First-principles data

film of orthorhombic RuAs₂(010) on orthorhombic AlInN₂(100) [wurtzite (11-20)]; r2SCAN+rVV10; work of separation: 1.52 J/m²; shortest distance across: 1.87 Å; interface dipole: 0.22 eV
Fm-3m HfO2(111) on P42/mnm MgF2(100); r2SCAN+rVV10; work of separation: 1.32 J/m²; shortest distance across: 1.98 Å; interface dipole: -0.69 eV
cubic GeTe(111)/trigonal Ac₂O₃(0001) heterojunction; r2SCAN+rVV10 with HSE06 band edges; valence offset (film less substrate): 1.90 eV; conduction offset (film less substrate): -2.70 eV
film of monoclinic MoO₂(010) on monoclinic Ga₂O₃(100); r2SCAN+rVV10 (remark: this method failed a lab check: work of separation); work of separation: 0.31 J/m²
MoSi₂/AlGaN₂(0001) interface; r2SCAN with HSE06 band edges (remark: this method failed its lab check); electron barrier: 1.96 eV; hole barrier: 2.22 eV
ScRh/InAlAs₂(110) interface; r2SCAN with HSE06 band edges (remark: this method failed its lab check); electron barrier: 0.38 eV; hole barrier: 0.98 eV
I-42d CuInSe2(110) on F-43m AlAs(110); HSE06 (remark: this method missed its lab check); conduction offset (film less substrate): -1.06 eV
Cmcm Sr3Sn2O7(100) on P4/nmm PrOBr(001); r2SCAN+rVV10 with HSE06 band edges (remark: 4f levels left out); valence offset (film less substrate): 2.18 eV; conduction offset (film less substrate): 0.93 eV